DFT results

- Si (elemental silicon), gold-aluminum pair (Au_Si–Al_Si), spin magnetic moments of 1 and 2 μB in charge states +1 and 0, respectively: r²SCAN (remark: the spin is unsure; depends on the cell's size; such values missed their lab check) spectral width of the emission at T = 0 K (e⁻ capture, initial q = +1) 0.06 eV
- unmodified β-Ga2O3(010) surface, reaction GaCl3(NH3)2* + 3 H* (on O) → Ga vacancy holding 3 H + GaCl3(NH3)2(g) at a top Ga atom (originally bonded to 3 O), 1.37 nm^2 surface supercell: HSE06-D3(BJ)//r2SCAN+rVV10 (remark: not checked against measurements; a state may be metastable; the surface is metastable, as it has a lower form) E_des(etch product) 3.51 eV